compound	case	method	remark	result
non-crystalline Ni₅₄Ta₄₀P₆	-	r2SCAN	a learned potential made the glass; some cells are partly ordered	density 12.9 g/cm³
Ge₃₇Se₆₃ glass	-	r²SCAN+D3	a learned potential made the glass	formation energy -0.185 eV/atom
C₄₂H₃₉Si₁₉ glass (1.984 g/cm3)	-	r²SCAN+rVV10	a learned potential made the glass; this method failed its lab check; its conductivities tend to be low	Allen-Feldman thermal conductivity (600 K) 0.818 W/(m K)
amorphous Si90Y10 oxynitride with 63% N	-	r²SCAN+rVV10	a learned potential made the glass	harmonic heat capacity (500 K) 0.867 J/(g K); harmonic heat capacity (600 K) 0.927 J/(g K)
amorphous Al2O3	Ta on Al's site	HSE06	this method failed its lab check; a learned potential made the glass	standard deviation over sites of the transition level above valence band (+2/+1) 0.26 eV; standard deviation over sites of the transition level above valence band (+1/0) 0.21 eV; standard deviation over sites of the transition level above valence band (0/-1) 0.53 eV; standard deviation over sites of the transition level above valence band (+1/-1) 0.30 eV
amorphous Ge23Sb23Te54	-	r²SCAN+rVV10	a learned potential made the glass; this method failed its lab check; its conductivities tend to be low	Allen-Feldman thermal conductivity (100 K) 0.157 W/(m K); Allen-Feldman thermal conductivity (150 K) 0.164 W/(m K); Allen-Feldman thermal conductivity (200 K) 0.166 W/(m K); Allen-Feldman thermal conductivity (250 K) 0.167 W/(m K); Allen-Feldman thermal conductivity (400 K) 0.169 W/(m K); Allen-Feldman thermal conductivity (500 K) 0.169 W/(m K)
37.2La₂O₃–17.8Al₂O₃–29.5SiO₂–15.5HfO₂ glass (mol%)	-	r²SCAN with HSE06's shift	a learned potential made the glass	calculated Tauc gap 5.842 eV; refractive index at 633 nm 1.890
non-crystalline Ni₅₀W₂₄Ta₁₄B₁₂	-	r2SCAN	a learned potential made the glass; this method failed its lab check	total thermal conductivity at 300 K 5.26 W/(m K); electronic thermal conductivity at 300 K 4.71 W/(m K); vibrational thermal conductivity at 300 K 0.55 W/(m K)